Computed values

* MnSnS4, neutral tin vacancy in a sheet, 36-atom cell, from the pure elements: HSE energy of formation 2.94 eV